Crystal, Space group, System, Functional, Remark, Result, experiment
InGaAl2N4, I-42m, "Mg substituting for Al, 1 in 8", SOGGA, doubtful: it includes the strain energy of another functional's geometry, substitutional energy 2.99 eV, -
hexagonal BaCaGa2Si2, P63/mmc, "neutral silicon-on-gallium antisite defect, 36-atom host supercell, chemical potentials taken from the elemental phases", DFT (LDA), doubtful: it includes the strain energy of another functional's geometry, ΔEf 0.20 eV, -
Ti4Fe2As3, -, "(010) slab, ~11 Å thick ({10-10} of the parent hexagonal lattice)", PBEsol+DMFT, -, largest long-lived d-shell local moment in the paramagnetic state 1.961 μ_B; maximum short-time (τ = 0) d-shell moment 2.394 μ_B, -
TaPt3Se6Te2, P3m1, "V substituting for Pt (site 1 of 3), 1 in 9", r2SCAN+D3(BJ), -, cell length a 3.739 angstrom; length of lattice vector c 22.69 angstrom; ⟨d⟩ from the doped site to its 6 NNs 2.556 angstrom; change in average atomic volume -1.224 %, -
Mg2Pd3Zn, P4/mmm, "(110) surface, 6.3 Å film", DFT-r2SCAN, -, "near-Fermi-level density of states (DOS, window half-width ≈ 0.2 eV) 0.436 states/eV per atom", -
monoclinic Y4PSe2S, P2/m, "substitutional antimony impurity at the phosphorus site, 1 of 4 replaced", r2SCAN+D3(BJ), -, "near-Fermi-level density of states (DOS, window half-width ≈ 0.4 eV) 0.372 states/eV per atom", -
hexagonal Y6GaSb2(10-10) surface, P-62m, film thickness 21.2 Å, DFT-r2SCAN, -, mean nearest-neighbor separation 3.073 angstrom; film thickness measured between the outermost atomic centers 19.32 angstrom; minimum interatomic distance 2.947 angstrom, -
orthorhombic WVS3Se, Imm2, -, DFT (LDA), -, "near-Fermi-level density of states (DOS, window half-width ≈ 0.4 eV) 0.361 states/eV per atom; spin polarization near EF -5.96 %; maximum spin magnetic moment on a single atom 0.512 μ_B", -
trigonal UBi2O6(11-20) surface, P-3m1, film thickness 7.7 Å, DFT-HSE06, -, γ_surf 0.34 J m⁻², -
triclinic Cs4K3RbCd8Sb4As4, P1, -, DFT-HSE06, -, average nearest-neighbor distance around K (CN = 8) 3.561 angstrom, -
rhombohedral GeBi2Te4, R-3m, "substitutional palladium impurity at the germanium site, 1 of 4 replaced", DD-RSH-CAM, doubtful, calculated largest Eg near the Fermi energy 0.273 eV, undoped GeBi2Te4 (R-3m): band gap 0.2 eV (0 K)
keatite (SiO2), P43212, "As substituting for Si (site 1 of 2), 1 in 12", DD-PBE0, doubtful, calculated largest Eg near the Fermi energy 5.257 eV, "undoped SiO2 (amorphous, fused silica): band gap 8.9 eV"
Heusler TiPd2Sn, Fm-3m, "(110) surface, 6.8 Å film", DFT-r2SCAN, -, "near-Fermi-level density of states (DOS, window half-width ≈ 0.2 eV) 0.893 states/eV per atom", -
orthorhombic Zn4Se3Te, Pmm2, "substitutional chlorine impurity at the tellurium site, 1 of 4 replaced", HSE06+D3(BJ), doubtful: it includes the strain energy of another functional's geometry, substitutional energy 0.57 eV, -
monoclinic In8Te4Se3S, Pm, "neutral vacancy on the indium sublattice (site 6 of 8), 32-atom host supercell, chemical potentials taken from the elemental phases", rVV10, -, ΔEf 2.61 eV, -
Ba2Ga3Si, Fmmm, "Cu substituting for Si, 1 in 4", r2SCAN+SOC, -, "near-Fermi-level density of states (DOS, window half-width ≈ 0.4 eV) 0.499 states/eV per atom", -